First-principles data

| formula | case | theory | remark | mean bond angle at the anions that join octahedra [degrees] | largest deviation of a cell angle from 90° [degrees] |
|---|---|---|---|---|---|
| perovskite-type CaTiO<sub>3</sub> with 2 Ta on the Ti sublattice and 1 vacancy on the Ca sublattice per 8 formula units | zero-stress geometry in P1, lowest-energy atomic arrangement found, axes chosen so that a<sub>pc</sub> ≤ b<sub>pc</sub> ≤ c<sub>pc</sub> | DFT (PBEsol) | not checked against measurements; the perovskite cell's tilts and polarity may come from its cation order | 153.7 | 1.2 |